Simulation summary

Calculations on a (11-20)-oriented InAl3As4 surface (P3m1, No. 156) (8.2 Å thick layer) with HSE06 hybrid DFT yield a surface energy of 0.6 J/m². Calculations on inverse perovskite Ba3PbO (Pm-3m) with r2SCAN meta-GGA yield a shear modulus (Hill average) of 27.15 GPa, a Young's modulus (Hill average) of 66.04 GPa, an elastic constant C11 of 72.34 GPa, an elastic constant C12 of 22.00 GPa, an elastic constant C44 of 28.56 GPa and a Poisson's ratio (Hill average) of 0.216. Calculations on a neutral missing magnesium atom (v_Mg) in Mg2RuGa3 (R-3m, No. 166) (24-atom host supercell) with HISS yield a density of states within about 0.4 eV of the Fermi level of 0.317 states/eV per atom. Calculations on a neutral missing aluminum atom (v_Al) (site 2 of 2) in UNi2Al3 (Cmmm, No. 65) (36-atom host supercell) with r2SCAN meta-GGA yield a density of states within about 0.4 eV of the Fermi level of 0.733 states/eV per atom, a net spin moment of the cell of 0.000 μB and a largest spin moment on one atom of 2.170 μB. Calculations on a neutral tantalum-on-niobium antisite defect (Ta_Nb) (site 2 of 4) in HfTaNb6 (Amm2, No. 38) (32-atom host supercell) with r²SCAN+SOC yield a density of states within about 0.4 eV of the Fermi level of 1.336 states/eV per atom. Calculations on Mo substituting for Pd in TaPd (P4/nmm) (1 in 16) with GGA-PBEsol yield a density of states within about 0.4 eV of the Fermi level of 0.600 states/eV per atom. With HSE06 hybrid DFT, we obtain for a (100)-oriented YScAg4 surface (Cmmm, No. 65) (7.6 Å thick layer) a density of states within about 0.2 eV of the Fermi level of 0.606 states/eV per atom. With HSE06 hybrid DFT, we obtain for a lithium-on-copper substitution (Li_Cu) (6-fold site) in CuFeSb (R-3m, No. 166) (1 out of 8) a density of states within about 0.4 eV of the Fermi level of 0.335 states/eV per atom, a spin polarisation near the Fermi level of -12.42 %, a net spin moment of the cell of 21.18 μB and a largest spin moment on one atom of 2.899 μB. Calculations on the (100) surface of potassium tetrafluorozincate (K2ZnF4) (I4/mmm, No. 139) (10.2 Å thick layer) with HSE06 hybrid DFT yield an electron affinity of 1.1 eV. Calculations on a free-standing 2D crystal of ZrSn2Se6 with TM yield an ionization potential of 6.2 eV. Calculations on a lead-on-hafnium substitution (Pb_Hf) (next to 2 C and 4 N) in Hf3CN2 (P4/mmm, No. 123) (1 out of 24) with SevenNet-l3i5 (machine-learned potential) yield a substitution energy of 7.1 eV. With r2SCAN meta-GGA, we obtain for Ti3CrN4 (Cmmm, No. 65) a density of states within about 0.4 eV of the Fermi level of 0.460 states/eV per atom, a spin polarisation near the Fermi level of 3.59 % and a largest spin moment on one atom of 2.484 μB. With GGA-PBEsol, we obtain for a neutral missing aluminum atom (v_Al) in AlB2As3 (P3m1, No. 156) (54-atom host supercell) a calculated gap between filled and empty levels of 0.000 eV. With r²SCAN+rVV10, we obtain for a neutral missing copper atom (v_Cu) (site 1 of 2) in AgCu4F8 (C2/m, No. 12) (26-atom simulation cell, with respect to the elemental phases) (remark: doubtful: it includes the strain energy of another functional's geometry) a defect formation energy of 0.5 eV. With GGA-PBEsol, we obtain for Ca3AgGa3Sn2 (P-62m, No. 189) (remark: without LO-TO splitting) a top optical phonon of 220 cm⁻¹. With r²SCAN+D3(BJ)-ATM+SOC, we obtain for the (010) surface of SrPtCuAl5 (Imm2) (18.2 Å film) a calculated band gap of 0.0 eV. With r²SCAN+rVV10, we obtain for NbWCrMn (F-43m, No. 216) a density of states within about 0.4 eV of the Fermi level of 0.439 states/eV per atom. Calculations on a fluorine-on-carbon substitution (F_C) in MAX-phase niobium gallium carbide (1 out of 8) with r2SCAN meta-GGA yield a lattice constant a of 3.093 Å, a lattice constant c of 13.97 Å, a mean distance from the doped site to its 6 nearest neighbours of 2.369 Å and a change in volume per atom of 0.107 %. With r2SCAN meta-GGA, we obtain for a neutral tellurium-on-iodine antisite defect (Te_I) in Cs2TeCl4I2 (I4/m, No. 87) (36-atom host supercell) a mean outward shift of the defect site's first shell of neighbours of -0.220 Å and a largest shift of a host atom of 0.220 Å. With r2SCAN meta-GGA, we obtain for In5Ga3TeSe7 (Pm, No. 6) (remark: doubtful: it includes the strain energy of another functional's geometry) an energy of formation of -0.6 eV per atom. With GGA-PBEsol, we obtain for a (100) film of LaRhPdP2 (about 8 Å thick (on the ordered crystal's own axes), with Nd for the outermost La) a mean distance to the nearest neighbour of 2.475 Å, a height between the outermost atoms of 6.657 Å and a distance from a replaced site to the nearest atom of the rest of the film of 2.929 Å. With r2SCAN meta-GGA, we obtain for HgTl4S2 (P-1, No. 2) a lattice constant a of 4.057 Å, a lattice constant b of 7.161 Å and a lattice constant c of 8.920 Å. With WC, we obtain for LiSrP (Pnma, No. 62) a mean electron mass of 0.48 electron masses. With GGA-PBEsol, we obtain for an indium-on-tin substitution (In_Sn) in chalcopyrite zinc tin antimonide (1 out of 8) a substitution energy of 0.0 eV.